Calculated properties

According to r2SCAN meta-GGA, Na4PaU3N8 (R-3m) has an electron eff. mass (ab plane) of 4.1 m_e and an electron effective mass along [001] of 22 m_e.
At the r2SCAN+rVV10 level, C7H12AgBrN2O7S (P-1) shows an average volume of bromine atoms by Bader partitioning of 37.6 Å3.
According to r2SCAN meta-GGA, Sr3Pt3Cu (C2/m) has an average volume of strontium atoms by Bader partitioning of 19.4 Å3, an average volume of platinum atoms by Bader partitioning of 32.5 Å3 and an average volume of copper atoms by Bader partitioning of 18.1 Å3.
According to r2SCAN meta-GGA, SrAuZn (Pnma) has an enthalpy of formation of -0.61 eV per atom.
At the r2SCAN meta-GGA level, Ni6ZnAl3 (P21/m) shows a shortest Ni–Al distance of 2.40 Å, a shortest Ni–Zn distance of 2.40 Å and a Ni–Ni nearest-neighbor distance of 2.46 Å.
According to r2SCAN meta-GGA, TiTa4W (C2/m) has a n(Ti 3d) per atom summed over filled states of 2.8, a Ti 3d-band center vs. E_F (occupied states) of -1.34 eV, a n(Ta 5d) per atom summed over filled states of 4.1, a Ta 5d-band center vs. E_F (occupied states) of -1.84 eV, a n(W 5d) per atom summed over filled states of 5.1 and a W 5d-band center vs. E_F (occupied states) of -1.91 eV.
According to r2SCAN meta-GGA, BaB2TeO6 (R-3) has a shortest B–O distance of 1.38 Å, a shortest Te–O distance of 2.18 Å and a shortest Ba–O distance of 2.72 Å.
At the r2SCAN meta-GGA level, VFeNiPt (I-4m2) shows a magnetisation μ_0M of 0.34 T and a DOS spin polarization at E_F of -56 %.
According to r2SCAN+rVV10, Rb4LaU3Te8 (R-3m) has a V/N of 39.4 Å³ per atom.
At the r2SCAN meta-GGA level, Ti3ZnCN (P-3m1) shows a Fermi-level DOS projected onto Ti 3d orbitals (per eV per Ti atom) of 0.69, a Fermi-level DOS projected onto Zn 3d orbitals (per eV per Zn atom) of 0.018, a Fermi-level DOS projected onto C 2p orbitals (per eV per C atom) of 0.064 and a Fermi-level DOS projected onto N 2p orbitals (per eV per N atom) of 0.070.
According to r2SCAN meta-GGA, Sr3Cu11 (Immm) has a DOS(E_F) of 0.34 per eV per atom.
At the r2SCAN meta-GGA level, Pt2O2F3 (C2/c) shows a Fermi-level DOS projected onto Pt 5d orbitals (per eV per Pt atom) of 0.44, a Fermi-level DOS projected onto O 2p orbitals (per eV per O atom) of 0.087 and a Fermi-level DOS projected onto F 2p orbitals (per eV per F atom) of 0.071.
According to r2SCAN meta-GGA, Sr2Rh3Sb2 (C2/m) has a volume-specific absorption cross-section σ_abs/V of a small sphere in H₂O (400–700 nm) of 21 μm²/μm³ and a volume-specific absorption cross-section σ_abs/V of a small sphere in H₂O (700–1350 nm) of 6.6 μm²/μm³.
According to r2SCAN meta-GGA, Th2Al2C3 (Pnnm) has a Re(ε) at 633 nm of 16 and an absorptive part ε_2 of the complex permittivity for 633 nm light of 18.
At the r2SCAN meta-GGA level, BaRhIn5 (P4/mmm) shows a Fermi-level DOS projected onto Ba 5d orbitals (per eV per Ba atom) of 0.39, a Fermi-level DOS projected onto Rh 4d orbitals (per eV per Rh atom) of 0.32, a Fermi-level DOS projected onto In 5s orbitals (per eV per In atom) of 0.039 and a Fermi-level DOS projected onto In 5p orbitals (per eV per In atom) of 0.25.
At the r2SCAN meta-GGA level, AgCu2PS4 (Pmn21) shows a n(Ag 4d) per atom summed over filled states of 9.8, an occupied Ag 4d band center relative to the valence band maximum of -3.74 eV, a n(Cu 3d) per atom summed over filled states of 9.8, an occupied Cu 3d band center relative to the valence band maximum of -1.98 eV, a n(P 3p) per atom summed over filled states of 2.8 and a n(S 3p) per atom summed over filled states of 4.7.
According to r2SCAN meta-GGA, Sr4MgIn3 (R-3m) has a bulk elastic modulus of 28 GPa.
At the r2SCAN+U level, Ba5Co5O14 (C2) shows a B/G of 1.98, a P-wave velocity V_P of 5.46 km/s, a v_t of 3.00 km/s, a Debye sound velocity v_D of 3.35 km/s, a θ_D of 416 K and a minimum lattice thermal conductivity of 1.1 W/(m K).
At the r2SCAN meta-GGA level, Pd3Te2 (Ibam) shows a hyperbolic window width of 0.00 eV and an average interband dielectric loss factor ε″ over the 800–2500 nm band of 38.
According to r2SCAN meta-GGA, MnAu3Zn (P21/m) has a stiffness coefficient c44 of 46.4 GPa, a stiffness coefficient c55 of 44.2 GPa, a stiffness coefficient c66 of 6.4 GPa, a stiffness coefficient c15 of 1.1 GPa, a stiffness coefficient c25 of 0.5 GPa and a stiffness coefficient c35 of 0.9 GPa.
According to r2SCAN meta-GGA, LaOsSi3 (I4mm) has a n(Si 3p) per atom summed over filled states of 2.7 and a Si 3p-band center vs. E_F (occupied states) of -3.70 eV.
According to r2SCAN+rVV10, La6GeBi2Te3 (C2/m) has a Ge 4p-band center vs. E_F (occupied states) of -1.41 eV, a n(Bi 6s) per atom summed over filled states of 1.5, a Bi 6s-band center vs. E_F (occupied states) of -10.80 eV, a n(Bi 6p) per atom summed over filled states of 3.7, a Bi 6p-band center vs. E_F (occupied states) of -2.24 eV and a n(Te 5s) per atom summed over filled states of 1.6.
According to r2SCAN meta-GGA, Ti4VMn5 (P4/mmm) has a plasma energy of 4.25 eV, a Fermi velocity v_F (rms) of 3.57 ×10⁵ m/s, a ρ_0λ product of 10.5 ×10⁻¹⁶ Ω m², a lowest Drude plasma frequency of 3.24 eV, a highest plasma frequency ω_p in any direction of 4.67 eV and a ρλ along the most favorable axis of 8.32 ×10⁻¹⁶ Ω m².
At the r2SCAN meta-GGA level, V5Ru2Ir (I4/mmm) shows a ruthenium site moment of -0.20 μ_B and an iridium site moment of -0.08 μ_B.